DFT results

| Crystal | Symmetry | System | Functional | Remark | Result |
|---|---|---|---|---|---|
| silicon-containing Σ = 3 (111)[1$\bar{1}$0] symmetrical tilt (coherent twin) boundary in face-centred cubic Ir | - | substitutional at Ir site, 5.21 solute atoms/nm² | PBEsol + spin-orbit coupling + Landauer transport | the same calculation in r2SCAN missed its lab check on pure metals' clean boundaries; may not be converged | Δγ$_{GB}$ (specific resistance change from the clean GB) 0.396 fΩ m²; specific resistance 0.534 fΩ m²; mean electron reflectance 49.2 %; Landauer conductance divided by cross-sectional area 0.9228 ×10¹⁵ S/m² |
| amorphous In-Ga-Zn oxide (In:Ga:Zn = 1:1:2) | - | In atom (bonded to 5 O; to 6 O without the defect; 3.85 Å from the defect) at an O vacancy holding one H (charge -1; as H on metal; the missing O was bonded to 1 In, 1 Ga and 2 Zn; nearest metals Zn at 1.9 Å, Zn at 1.9 Å, In at 2.5 Å, Ga at 2.9 Å and In at 3.4 Å) | r2SCAN meta-GGA | not checked against measurements; a learned potential made the glass; it may ionize in a larger cell; metals trap two of the electrons, and in HSE06 such forms are almost never as stable as charge +1; includes a lasting rearrangement of the glass; without the cell's charged background, about 0.2 eV higher per unit of positive charge; with the core hole its sign may differ | In 1s BE shift (initial state only) vs. mean In BE of the defect-free film 0.10 eV; initial-state indium 1s core-electron binding energy minus that of the same atom without the defect 0.13 eV |
| beta-Si3N4 | P63/m | Br migration by the interstitial mechanism, path: the lowest for long-range travel along one line, charge +1 | HSE06 hybrid DFT | not checked against measurements | lowest principal component of the activation elastic dipole tensor, transition state minus the orientation average of the ground state (positive if the crystal expands) -14.0 eV; middle principal value of the elastic dipole difference between the transition state and the orientational average of the ground state, positive for expansion -0.5 eV; maximum eigenvalue of the elastic dipole difference P$_{saddle}$ − ⟨P$_{gs}$⟩, with ⟨ ⟩ the average over orientations (positive = expansive) 7.2 eV |
| Si dangling bond with two Si and one O back bonds near the Si(001)/SiO$_{2}$ interface | - | 1.2 Å into the Si from interface 1, total charge 0, reaction: Si-H + HF → Si-F + H2 | HISS + transition-state theory with a kT/h prefactor | one path at one site in one model; the reactants have a lower arrangement; not checked against measurements | log10(k$_{forward}$ [s⁻¹]), ZPE included, at 125 °C 0.2; log10(k$_{forward}$ [s⁻¹]), ZPE included, at 400 °C 5.6 |
| gas-phase reaction WBr6 → WBr5 + Br | - | - | CCSD(T)//PBE0-D3(BJ) | spin-orbit coupling is treated only roughly | bond dissociation enthalpy, ΔH_298 122.5 kJ/mol |
| clean Cu(111) | - | reaction [C6H5N]H* + SiH3(NiPr2) → [C6H5N]SiH3* + HNiPr2 (SiH3(NiPr2) = (diisopropylamino)silane) at a full inhibitor layer of aniline (bound by aniline → C6H6N* + ½ H2; 5.4 per nm²), less one molecule per cell,, surface cell area 1.48 nm² | rev-vdW-DF2//r2SCAN+rVV10 | not checked against measurements; a higher saddle may lie on the way; an unconfirmed saddle; other bonds change too | energy of the transition state with respect to the separated reactants 1.49 eV; activation energy E$_{a}$ referenced to the adsorbed state 1.86 eV |
| reaction N(CH3)2* + NH3* → HN(CH3)2* + NH2* on Mo/N-terminated β-Mo2N(001) | - | - | rev-vdW-DF2 | not checked against measurements; the program warned about an electronic state | surface reaction energy ΔE, each adsorbate in its own cell -0.19 eV |
| O dangling bond (backed by one Ge) near the interface of GeO2 on Ge(001) | - | 5.0 Å into the amorphous GeO2 from interface 2, total charge 0, reaction: O-H → bare O + H on a nearby anion | r2SCAN + harmonic transition-state theory | one path at one site in one model; only H's modes are counted; no tunnelling; not checked against measurements | forward kinetic isotope effect, k$_{H}$/k$_{D}$, at 125 °C 3.3; forward kinetic isotope effect, k$_{H}$/k$_{D}$, at 400 °C 2.3; H/D KIE for the reverse step at 125 °C 3.3; H/D KIE for the reverse step at 400 °C 2.2 |
| elementary step Ta(C$_{2}$H$_{5}$)F$_{4}$(ads) + H(ads) → TaF$_{4}$(ads) + C$_{2}$H$_{6}$(ads) on the Al-terminated (110) surface of Al$_{3}$Ta | - | - | harmonic transition-state theory on optB88-vdW//rev-vdW-DF2 | the same calculation in rev-vdW-DF2 missed its lab check on barriers; a lower minimum lies just before the saddle | log10 of the forward rate constant in s⁻¹ at 200 °C, per site at unit coverages 7.7; log10 of the forward rate constant in s⁻¹ at 300 °C, per site at unit coverages 8.7; log10 of the forward rate constant in s⁻¹ at 400 °C, per site at unit coverages 9.4 |
| lone nickel atom on a free-standing one-layer 1H-MoSe$_{2}$ membrane with one missing Se atom in the top face | - | - | rev-vdW-DF2 on r2SCAN+rVV10 geometries | not checked against measurements | energy barrier for penetration through the sheet from above, measured from the landing site 2.64 eV; through-sheet diffusion barrier from below, starting at the landing site 1.15 eV |
| amorphous InGaZnO4 (cooled at 3 K/ps) | - | Ga atom (bonded to 5 O at 1.89 to 2.10 Å), defect-free, quenched sample 1 | LAK on r2SCAN geometries | such values missed their lab check; a learned potential made the glass | ⁷¹Ga QCC (C_Q) -11.4 MHz |
| gaseous TiH2Cl2⁺ | - | doublet, rearranged, cation of: dichlorodihydridotitanium | ωB97X-D3(BJ) | - | Hirshfeld charge q(Ti) 0.81 e; least positive Hirshfeld partial charge among the hydrogen atoms 0.10 e; most positive H net atomic charge by Hirshfeld partitioning 0.11 e; q$_{Hirshfeld}$ per Cl atom -0.01 e; Hirshfeld spin on Ti 0.98; Hirshfeld N$_{α}$ − N$_{β}$ for each H atom 0.02 |
| HfO$_{2}$:Si (Pca2₁, Si on 6.25% of cation sites) | - | zero stress, one Hf$_{30}$Si$_{2}$O$_{64}$ special quasirandom structure (SQS) | DFT-LDA | not checked against measurements | mean electronic dielectric constant 5.06 |
| gas-phase dissociation Si(CH2Ph)(OMe)3 → Si(CH2Ph)(OMe)2 + OCH3 | - | - | PBE0-D3(BJ)//ωB97X-D3(BJ) | not checked against measurements | bond dissociation energy D_0 4.92 eV |
| Si$_{0.5}$Ge$_{0.5}$(100)-(2×1), with one Cl on each dimer atom, after replacing 6.5 Cl per nm² by F | - | removal of one surface atom as SiF3(g), 1.23 nm² supercell | HSE06//r2SCAN+rVV10 | not checked against measurements; a rebuilt layer, which a real surface needn't reach; an upper bound; one random arrangement of the alloy | energy cost of removal at the easiest site found, with any ligands abstracted from the surface 2.84 eV |
| MgO(111) (hydroxylated, bridging OH: 13.1 nm⁻²) | - | surface O atom (bonded to 3 Mg, and to Ti of the adsorbate; 0.4 Å above the adsorbate-free surface's top heavy atom) beside intact adsorbed TiCl4, surface coverage 1.09 nm⁻² | r2SCAN on r2SCAN+rVV10 geometries | a bond of the surface opens | ground-state partial charge on O from Bader analysis -1.24 e; Bader charge on O in the core-hole state, including the charge of the hole -0.78 e |